Computed values

SOGGA gives YInTe2 (space group R-3m) a VRH shear modulus G of 23.32 GPa, an isotropic Young's modulus in the Voigt–Reuss–Hill (VRH) scheme of 56.65 GPa, an elastic constant C11 of 58.99 GPa, an elastic constant C12 of 12.59 GPa, an elastic constant C13 of 23.40 GPa and an elastic constant C33 of 63.19 GPa.